Computed values

r²SCAN predicts that Ar migration by the interstitial mechanism in Ru in P63/mmc (at the highest saddle for diffusion within the (001) plane, Ar next to 7 Ru) has a lower Ar vibrational frequency ħω normal to the jump path in a rigid host lattice of 58 meV and an upper local-mode energy ħω_⊥ of argon transverse to the path (frozen host) of 60 meV.